Compound; System; Method; Outward normal displacement Δz of Si(CH3)3 at 11.8 fs [Å]; Outward normal displacement Δz of Si(CH3)3 at 23.8 fs [Å]; Outward normal displacement Δz of Si(CH3)3 at 37.3 fs [Å]; Outward normal displacement Δz of Si(CH3)3 at 55.3 fs [Å]; Outward normal displacement Δz of Si(CH3)3 at 74.8 fs [Å]; Outward normal displacement Δz of Si(CH3)3 at 98.8 fs [Å]
α-cristobalite SiO2(101) with 2.4 trimethylsilyl ether groups/nm² and 2.4 OH/nm²; recoil ejection of Si(CH3)3 from the surface, single trajectory, recoil energy 9.128 eV, whole Si(CH3)3 group kicked along the outward surface normal, 1 Si–O bond to the surface, group's Si atom 2.25 Å below the topmost atom, 1.63 nm² cell, 0 K; r2SCAN molecular dynamics; 0.560; 1.05; 1.51; 2.03; 2.5; 3.02